{"formula": "rutile TiO2", "sg": "P42/mnm", "case": "Ni_Ti center, charge +2, spin 1, about Cs symmetry, nucleus: Ti with 6 O at 1.81 to 2.20 Å, 2.2 Å from the atom with the most spin", "xc": "DD-PBE0 on HSE06 geometries", "remark": "hardly checked against measurements for such a metal; a lower, rearranged state exists; the ground state is unsure", "⁴⁷Ti Fermi contact term a_iso [MHz]": 2.51, "dipolar hyperfine constant T for ⁴⁷Ti (A∥ = a_iso + 2T) [MHz]": -0.06}